Calculated properties

Pb3CdSnS5 [R3m] | DFT-HSE06 | minimum optical phonon frequency ω_min at the Γ point (imaginary modes negative) 24.75 cm^-1
Al6P5Sb [P3m1] | GFN1-xTB (tight binding) | minimum optical phonon frequency ω_min at the Γ point (imaginary modes negative) 19.53 cm^-1
ordered In0.6Ga0.4As [R3m], -1.5% biaxial strain in the (0001) plane | DFT-r2SCAN | minimum optical phonon frequency ω_min at the Γ point (imaginary modes negative) 34.42 cm^-1
ScZrN2 [R-3m] | DFT-r2SCAN | minimum optical phonon frequency ω_min at the Γ point (imaginary modes negative) 199.1 cm^-1 | phonon-limited in-plane resistivity ρ_ab at room temperature 13.03 μΩ cm | c-axis electron-phonon resistivity at room temperature 14.06 μΩ cm | EPC constant λ 0.508 | average distance an electron travels between collisions at room temperature 8.075 nm
LiSn2I5 [C2] | DFT-PBEsol | minimum optical phonon frequency ω_min at the Γ point (imaginary modes negative) 26.72 cm^-1 | direction-averaged optical dielectric constant 8.273 | isotropically averaged refractive index n(λ → ∞) 2.876
ZrMo2SiC4 [P3m1] | DFT-HSE06 | minimum optical phonon frequency ω_min at the Γ point (imaginary modes negative) 84.46 cm^-1
BiSAt [P2_1/m] | r2SCAN+D3(BJ) | minimum optical phonon frequency ω_min at the Γ point (imaginary modes negative) 38.07 cm^-1
Li2Zn3Al [R-3m] | PET-MAD-S 1.6 (machine-learned potential) | minimum optical phonon frequency ω_min at the Γ point (imaginary modes negative) 74.78 cm^-1